Computed values

formula & space group & system & theory & remark & result & lab value \\
\hline
VPt3Se5Te3 & P3m1, no. 156 & - & HSE03 & - & maximum site-projected spin moment 1.985 μ_B & - \\
C18H10Cl2O2S2 & P-1, no. 2 & - & rVV10 & doubtful & average electron effective mass 5.05 m₀ & - \\
C10H10AuN2Te8 & P-1, no. 2 & - & rev-vdW-DF2 & - & cell volume per atom 18.0 Å^3/atom & - \\
Nb4W3Mo2 & P-3m1, no. 164 & - & DFT (r2SCAN) & - & incompressibility 241 GPa & - \\
nickel digermanide & C2/m, no. 12 & +3% uniaxial strain along [100], other dimensions held & PBEsol+DMFT & - & maximum dynamically screened moment of a d shell in the paramagnetic state 0.037 μ_B; largest instantaneous d-shell magnetic moment 1.000 μ_B; effective mass enhancement 1.123 & - \\
B2 TiPt & Pm-3m, no. 221 & - & r²SCAN+rVV10 & - & formation energy -0.84 eV atom⁻¹ & - \\
Fe5CoRh2 & P4/mmm & - & DFT-PBEsol & - & incompressibility 217 GPa & - \\
ZrTa3Zn2 & Fmm2, no. 42 & - & PET-OMAD-S (machine-learned potential) & - & modulus of rigidity (Hill average) 71.81 GPa; Young's modulus E in the Hill approximation 187.4 GPa; Poisson's ratio (Voigt–Reuss–Hill average) 0.305; longitudinal wave velocity of the polycrystalline aggregate 4.511 km/s; polycrystalline shear wave velocity 2.390 km/s; Debye temperature Θ_D from the average sound velocity 310.3 K & - \\
Cs2Te3 & Cmc2_1, no. 36 & - & SCAN & - & computed direct band gap 0.866 eV & - \\
GaAlSe2 & P-6m2, no. 187 & - & r²SCAN+D3(BJ) & - & harmonic mean of the directional hole effective masses 0.402 m₀; median optical transition energy 5.453 eV & - \\
ScPdGa & P6_3/mmc, no. 194 & - & SevenNet-l3i5 (machine-learned potential) & - & modulus of rigidity (Hill average) 20.37 GPa; Young's modulus E in the Hill approximation 57.56 GPa; energy relative to the Pnma phase 16.30 meV/atom; Poisson's ratio (Voigt–Reuss–Hill average) 0.413; longitudinal wave velocity of the polycrystalline aggregate 4.432 km/s; polycrystalline shear wave velocity 1.706 km/s & - \\
SnCd3Se4 & I4/mmm, no. 139 & - & PET-OMat-S (machine-learned potential) & - & cell volume per atom 24.6 Å^3/atom & - \\
PtZn3 & I4/mmm, no. 139 & - & r²SCAN+SOC & - & formation energy -0.42 eV atom⁻¹ & - \\
TiSi2-type RuAl2 & - & +3.6% uniaxial strain along [010] & DFT (r2SCAN) & - & strain energy E_s 15.89 meV/atom; uniaxial stress (+ tensile, − compressive) 9.829 GPa & - \\
Nb2BiN6 & C2/m, no. 12 & - & hybrid DFT (HSE06) & doubtful: it includes the strain energy of another functional's geometry & formation energy 0.70 eV atom⁻¹ & - \\
CaSbS3 & R-3 & - & DFT (LDA) & - & harmonic mean of the directional hole effective masses 1.520 m₀ & - \\
V5MnNi4 & P4/mmm, no. 123 & - & MACE-MPA-0 (machine-learned potential) & without LO-TO splitting & ω_max(Γ) 265 1/cm & - \\
rock-salt mercury sulfide & - & - & hybrid DFT (HSE06) & - & incompressibility 79 GPa & HgS (cinnabar, P3121): bulk modulus 19.4 GPa (diamond-anvil powder XRD) \\
Co2PtCu4Al3 & P3m1 & - & r²SCAN+rVV10 & - & density of states N(E) averaged over approximately E_F ± 0.2 eV 0.457 states/eV per atom; degree of spin polarisation around E_F -21.93 %; maximum site-projected spin moment 1.805 μ_B & - \\
CaPb2S3 & P-3m1, no. 164 & - & DFT-PBEsol & - & computed direct band gap 0.967 eV & - \\
Sr2IrAl2 & C2/m & - & hybrid DFT (HSE06) & - & density of states N(E) averaged over approximately E_F ± 0.2 eV 0.500 states/eV per atom & - \\
In4Al2Sb3As3 & P-4m2, no. 115 & +1.2% biaxial strain in the (001) plane & DFT (r2SCAN) & - & median optical transition energy 3.636 eV; strain energy E_s 2.069 meV/atom; average in-plane stress (tensile positive) 0.922 GPa & - \\
Fe4Co2PdNi & P4mm & at 4 GPa & DFT-PBEsol & - & density of states N(E) averaged over approximately E_F ± 0.2 eV 0.941 states/eV per atom; degree of spin polarisation around E_F -67.61 %; maximum site-projected spin moment 2.795 μ_B & - \\
FePt7Si2 & I4/mmm, no. 139 & - & MACE-MPA-0 (machine-learned potential) & - & modulus of rigidity (Hill average) 71.30 GPa; Young's modulus E in the Hill approximation 192.6 GPa; elastic stiffness constant C11 298.4 GPa; elastic stiffness constant C12 185.6 GPa; elastic stiffness constant C13 169.6 GPa; elastic stiffness constant C33 293.4 GPa & - \\